- pristine W(110), reaction WCl5 → WCl4* + Cl* at a full inhibitor layer of acetic acid (bound by AcOH → C2H3O2* + ½ H2; 7.4 per nm²), less one molecule per cell,, 1.48 nm² cell: r2SCAN+rVV10 (remark: the inhibitors move aside, over an unknown barrier) reacting W-Cl distance at the transition state (shorter of two) 2.55 Å, reacting W-Cl distance at the transition state (longer of two) 2.92 Å